r2SCAN+rVV10 gives a lone Ta adatom on W(110) with 0.5 ML of O preadsorbed at threefold hollows in a (2×1) pattern (incl. any reaction with the surface) (remark: this method missed its lab check; it reacts with the surface, and a lower structure may well be missing) an Eb = E_slab + E_atom − E_slab+atom of 7.06 eV. rev-vdW-DF2 predicts that an isolated Mn adatom on H-terminated Si(100)-(2×1) (one H per dimer atom) (incl. any reaction with the surface) (remark: the same calculation in r2SCAN+rVV10 missed its lab check; an atom lies within the surface; it reacts with the surface, and a lower structure may well be missing) has an Eb = E_slab + E_atom − E_slab+atom of 2.04 eV. rev-vdW-DF2 predicts that a single Rh adatom on α-cristobalite SiO2(101) with 4.9 NH2 per nm² (unreacted adsorbed state) (remark: the same calculation in r2SCAN+rVV10 missed its lab check; the surface is metastable, as it has a lower form) has an Eb = E_slab + E_atom − E_slab+atom of 2.47 eV.